## InGa2ScN4 (space group P-42m), -1% uniaxial strain along [100]
GFN1-xTB (tight binding) results
volume per atom: 11.9 Å³ per atom

## lithium silver chloride (LiAgCl2) (space group P3m1)
PET-OMat-S (machine-learned potential) results
volume per atom: 24.3 Å³ per atom